crystal & symmetry & method & result \\
\hline
CsZnInAs$_2$ & C2/m & r2SCAN+rVV10 & modulus of the zinc nuclear quadrupole coupling e²Qq/h 12.9 MHz; Zn NQR frequency ν$_{NQR}$ (highest line) 3.75 MHz; V$_{zz}$ at the In nucleus 14.2 ×10²¹ V/m²; η of the EFG at In 0.15; modulus of the indium nuclear quadrupole coupling e²Qq/h 265 MHz; In NQR frequency ν$_{NQR}$ (highest line) 44.1 MHz \\
Ba$_4$Pb$_2$Zn$_4$B$_{14}$O$_{31}$ & P1 & DFT (r2SCAN) & shear modulus of elasticity 29.1 GPa; Young modulus 74.8 GPa; Poisson's ratio 0.28; crystal density 4.56 g/cm3; bulk modulus −V(∂P/∂V) 53.0 GPa; universal anisotropic index 2.6 \\
CsTbS$_2$ & R-3m & r2SCAN+rVV10 & bulk modulus K 48 GPa \\
Sr$_2$CaIrO$_6$ & Fm-3m & DFT (r2SCAN) & ⟨V$_{Bader}$⟩(Sr) 17.7 Å^3; ⟨V$_{Bader}$⟩(Ca) 10.2 Å^3; ⟨V$_{Bader}$⟩(Ir) 10.0 Å^3; ⟨V$_{Bader}$⟩(O) 13.9 Å^3 \\
Co2MnS4 & Imma & DFT (r2SCAN) & second-order elastic constant C$_{11}$ 150 GPa; second-order elastic constant C$_{12}$ 38.7 GPa; second-order elastic constant C$_{13}$ 61.0 GPa; second-order elastic constant C$_{22}$ 165 GPa; second-order elastic constant C$_{23}$ 59.9 GPa; second-order elastic constant C$_{33}$ 134 GPa \\
Ra$_2$ZnSb$_2$ & Ibam & hybrid DFT (HSE06) & theoretical E$_g$^dir 1.10 eV; theoretical band gap in the presence of spin-orbit coupling 0.78 eV; theoretical SOC-corrected minimum direct gap 0.92 eV \\
Rb$_2$Li$_5$B$_7$O$_{14}$ & Ama2 & DFT (r2SCAN) & effective mass of electrons along the crystallographic a axis 0.53 m0; electron effective mass along c 0.61 m0; electron effective mass along b 0.78 m0 \\
Y$_3$Rh$_2$ & P4/mbm & DFT (r2SCAN) & E$_{form}$ -0.7 eV per atom \\